Computed values

Calculations on beta-Co2As2O7 (C2/m) with BLYP yield a magnetic moment per atom of 0.55 μB/atom.
With r²SCAN, we obtain for the point defect Cu_Pd in cubic PdAgZn2 (No. 225) (1 out of 8) an energy of substitution of 1.09 eV.
Calculations on a (100) film of Pt2Al (about 11 Å thick, with Pd for the outermost Pt) with r²SCAN yield an average DOS within approximately ±0.2 eV of the Fermi level of 0.337 states/eV per atom.
With PBEsol+DMFT, we obtain for orthorhombic Rh3Cu4Ni (No. 65) a largest paramagnetic-state d-shell local moment at long times of 0.412 Bohr magnetons, a maximum instantaneous local moment of a d shell of 1.237 Bohr magnetons and a quasiparticle mass enhancement factor m*/mb of 1.428.